Q: What does hybrid DFT (HSE06) give for AgNaI6 (P-1)?
A: The longest distance from I to its first shell of neighbours is 2.719 Å.

Q: What does HSE06+D3 give for C5H3I2N (Fmm2) (under 2 GPa)?
A: The longest distance from I to its first shell of neighbours is 2.090 Å and the change in volume is -14.79 %.

Task: estimate the hybrid DFT (HSE06) result for Rb2TeBr2Cl2I2 (C2/m) (-1.5% uniaxial strain along [010]).
Answer: longest distance from I to its first shell of neighbours 2.928 Å and mean transverse strain 0.609 %

Task: estimate the r2SCAN+D3(BJ) result for C5H5ClIAs (P21/m) (under 2 GPa).
Answer: longest distance from I to its first shell of neighbours 1.645 Å and change in volume -16.07 %

Task: estimate the hybrid DFT (HSE06) result for K2SI3Br3 (Fmm2) (+2.4% isotropic strain within the (001) plane).
Answer: longest distance from I to its first shell of neighbours 2.704 Å

Q: What does r2SCAN+rVV10 give for Cr2Se2ClI (Pmm2) (+3% biaxial strain in the (001) plane)?
A: The longest distance from I to its first shell of neighbours is 2.701 Å and the strain normal to the (001) plane is -2.961 %.

Q: What does hybrid DFT (HSE06) give for TiK2Br4I2 (C2/m) (under 3 GPa)?
A: The longest distance from I to its first shell of neighbours is 2.727 Å and the change in volume is -16.72 %.

Task: estimate the HSE06+D3 result for HgBrI (Cmc21) (under 4 GPa).
Answer: longest distance from I to its first shell of neighbours 2.917 Å and change in volume -26.51 %

Q: What does hybrid DFT (HSE06) give for MgRb2IBr3 (Immm) (under 1.5 GPa)?
A: The longest distance from I to its first shell of neighbours is 2.805 Å and the change in volume is -7.554 %.

Task: estimate the DFT (r2SCAN) result for TlAuI4 (C2/m) (under 1 GPa).
Answer: longest distance from I to its first shell of neighbours 2.652 Å and change in volume -7.471 %

Task: estimate the DFT (r2SCAN) result for HMnOI (Pmc21) (-1% biaxial strain in the (010) plane).
Answer: longest distance from I to its first shell of neighbours 2.998 Å and strain normal to the (010) plane 0.633 %